First-principles data

* bilayer of H-MoSeTe (Te-Mo-Se from the bottom) on H-MoSeTe (Se-Mo-Te from the bottom) in AbA AbA stacking, stacking listed bottom to top, anions in uppercase: rev-vdW-DF2 (remark: not checked against measurements; sensitive to the choice of valence shells) relative energy with respect to AbA BcB stacking 75.82 meV per unit cell, interlayer spacing d (between the facing atomic planes) 4.180 angstrom
* (110) surface of copper, initially bare, with 8.4 sulfur atoms added per square nanometer, recoil ejection of S from the surface, outermost S atom with 4 S-Cu bonds to the surface, 6.292 eV recoil along the outward surface normal, 0.72 nm² cell, 0 K, single trajectory: r²SCAN molecular dynamics S restoring force (t = 8.74 fs) 1.92 eV/Å, S restoring force (t = 18.4 fs) 2.55 eV/Å, S restoring force (t = 27.53 fs) 2.35 eV/Å, S restoring force (t = 40.1 fs) 1.73 eV/Å, S restoring force (t = 54.72 fs) 1.48 eV/Å, S restoring force (t = 75.26 fs) 1.02 eV/Å
* p(2×2) asymmetric-dimer phase of clean Si₀.₅Ge₀.₅(100), C atom (bonded to 3 H and C; one of 2 alike) of intact adsorbed acetylacetone (enol), areal coverage of 0.82 per square nanometer: PBEsol ΔSCF on r²SCAN+rVV10 geometries (remark: not checked against measurements; one random arrangement of the alloy) core-level C 1s binding-energy shift relative to C bonded to 3 H and C in gaseous Hacac, a mean over 2 such atoms -1.46 eV
* ordered Hf₀.₅Zr₀.₅O₂ (space group Pc), Al_Zr-N_O, polar orthorhombic phase, Hf and Zr in alternate (001) planes, charge +3, spin 1/2, on the O site with 1 Hf and 2 Zr at a mean 2.11 Å, about C1 symmetry, nucleus: Zr with 7 O at 2.09 to 2.30 Å, 3.01 Å from the atom with the most spin: DD-PBE0 on HSE06 geometries (remark: the isotropic part is numerically unsure by about 3 MHz; the isotropic part lacks core polarization) ⁹¹Zr Fermi contact term A_iso -3.99 MHz